DFT results

formula; system; functional; dNN(Ag–S) at q = -3 [Å]; Ag off-site displacement, q = -3 [Å]
CdI2-type HfS2; Ag atom occupying a Hf lattice site; r²SCAN+rVV10; 2.66; 0.03